compound & symmetry & case & method & remark & result \\
\hline
rutile GeO2 & P42/mnm & N on O's site, net spin 0 μB at charge +5 and 1 μB at charge +4, in a metastable form at charge +4 & HISS & it has rearranged away from the named sites; the same atoms are lower as another defect; an unsure charge correction; this method missed its lab check & transition level above valence band (+5/+4) 3.28 eV; transition level below conduction band (+5/+4) 1.76 eV \\
InAl3As4 & P-43m & interstitial Si, an ordered alloy & DD-RSH-CAM & a lower state may be missing; the guest may have taken a host atom's site; this method missed its lab check & transition level above valence band (+4/+2) 0.35 eV; transition level below conduction band (+4/+2) 1.90 eV \\
Al$_{8}$SbAs$_{7}$ & F$\bar{4}$3m, cubic & fluorine dopant on an arsenic site, an ordered alloy, on the 24g site with 4 Al neighbours at a mean 2.47 Å & r²SCAN with HSE06 band edges & - & transition level above valence band (+2/0) 0.61 eV; transition level below conduction band (+2/0) 1.04 eV \\
cubic BN & - & boron antisite on the nitrogen site, net spin 1 μB at charge -1 and 0 μB at charge -2 & HISS & this method missed its lab check & transition level above valence band (-1/-2) 4.34 eV; transition level below conduction band (-1/-2) 2.31 eV \\
MgZnO2 & Pmc21 & Cu on Mg's site, an ordered alloy & DD-RSH-CAM & less sure for a partly filled d or f shell; the host's gap may be too wide; this method missed its lab check & transition level above valence band (+3/+1) 1.07 eV; transition level below conduction band (+3/+1) 4.67 eV; transition level above valence band (+1/0) 1.35 eV; transition level below conduction band (+1/0) 4.38 eV \\
β-Si$_{3}$N$_{4}$ & P6$_{3}$/m, hexagonal & boron interstitial & G0W0@r²SCAN + r²SCAN relaxation energies & a lower state may be missing; the guest may have taken a host atom's site; an unsure finite-size correction; the host's gap may be too narrow; not converged with the cell's size; not checked against measurements & transition level above valence band (-3/-4) 5.62 eV \\
2H-AlN & - & magnesium dopant on an aluminum site paired with the hydrogen interstitial, net spin 1 μB at charge +1 and 0 μB at charge 0 & r2SCAN meta-GGA & one charge would lose its carrier to a band; this method missed its lab check & transition level above valence band (+1/0) -0.19 eV; transition level below conduction band (+1/0) 5.10 eV \\
fluorite CaF$_{2}$ & - & zirconium dopant on a calcium site & HSE06 hybrid DFT & less sure for a partly filled d or f shell; the host's gap may be too narrow & transition level above valence band (0/-2) 9.06 eV; transition level below conduction band (0/-2) 0.38 eV \\
2H-MoSe$_{2}$ & - & cobalt dopant on a molybdenum site & r²SCAN+rVV10 with HSE06 band edges & less sure for a partly filled d or f shell; this method missed its lab check & transition level above valence band (+1/0) 0.26 eV; transition level below conduction band (+1/0) 1.13 eV; transition level above valence band (0/-1) 0.68 eV; transition level below conduction band (0/-1) 0.71 eV; transition level above valence band (-1/-2) 1.07 eV; transition level below conduction band (-1/-2) 0.32 eV \\
antimonselite (Sb$_{2}$Se$_{3}$) & - & strontium dopant on an antimony site, on the 4c site with 6 Se neighbours at a mean 2.95 Å & HSE06 hybrid DFT & not checked against measurements & transition level above valence band (+1/-1) 0.37 eV; transition level below conduction band (+1/-1) 1.07 eV \\
anatase TiO$_{2}$ & I4$_{1}$/amd, tetragonal & vacancy on the titanium sublattice, net spin 1 μB at charge -1 and 0 μB at charge -2, in a metastable form at charge -2 & HSE06 hybrid DFT & one charge is never the lowest (negative U) & transition level above valence band (-1/-2) 2.34 eV; transition level below conduction band (-1/-2) 1.34 eV \\
tetragonal BaTiO3 & P4mm & Pt on Ti's site & HSE06 hybrid DFT & the perfect host is probably unstable at 0 K; spin-orbit coupling matters here, and is left out; less sure for a partly filled d or f shell; the host's gap is unsure & transition level above valence band (0/-2) 2.46 eV; transition level below conduction band (0/-2) 0.89 eV \\
wurtzite BeO & - & iron dopant on a beryllium site & DD-RSH-CAM & less sure for a partly filled d or f shell; the carriers may be the host's own; a charge may not be stable; the host's gap may be too wide; this method missed its lab check & transition level above valence band (+3/+1) 0.81 eV; transition level below conduction band (+3/+1) 10.85 eV \\
MgZn$_{3}$Se$_{4}$ & P$\bar{4}$3m, cubic & platinum dopant on a magnesium site, an ordered alloy & r²SCAN with HSE06 band edges & spin-orbit coupling matters here, and is left out; less sure for a partly filled d or f shell; the host's gap may be too narrow & transition level above valence band (+1/0) 0.94 eV; transition level below conduction band (+1/0) 1.69 eV; transition level above valence band (0/-1) 1.87 eV; transition level below conduction band (0/-1) 0.77 eV \\
interstitially incorporated Ir in amorphous MgAl$_{2}$O$_{4}$ & - & mean over cells' lowest sites & r²SCAN+rVV10 on r²SCAN geometries & not checked against measurements; a learned potential made the glass & transition level above valence band (+3/+2) 1.11 eV; transition level above valence band (+2/+1) 1.18 eV; transition level above valence band (+1/0) 2.55 eV; transition level above valence band (0/-1) 2.59 eV \\
CuAu-I GaAlAs$_{2}$ & - & potassium dopant on an aluminum site, an ordered alloy & DD-RSH-CAM & a charge may not be stable & transition level above valence band (+1/0) 0.49 eV; transition level below conduction band (+1/0) 1.52 eV; transition level above valence band (0/-1) 0.69 eV; transition level below conduction band (0/-1) 1.33 eV \\